Calculated properties

Dissolved Fe in Os (space group P6$_{3}$/mmc) was studied in RPBE on r2SCAN geometries (remark: the same calculation in r2SCAN missed its lab check on differences between solutes), where its equilibrium activation energy for diffusion by the vacancy mechanism, relative to its most stable site equals 5.72 eV.